Formula & Space group & System & Functional & Remark & Isotropic part of the ¹¹⁵In hyperfine interaction [MHz] & Axial component of the ¹¹⁵In hyperfine tensor, (A∥ − a$_{iso}$)/2 [MHz] \\
\hline
bixbyite In2O3 & Ia-3 & Hf on In's site next to interstitial O, charge 0, spin 1/2, on the In site with 6 O at a mean 2.19 Å, about C1 symmetry, nucleus: In with 6 O at 2.09 to 2.22 Å, 3.8 Å from the atom with the most spin & r2SCAN on HSE06 geometries & this charge is never the stable one; the isotropic part lacks core polarization & -47.0 & 2.81 \\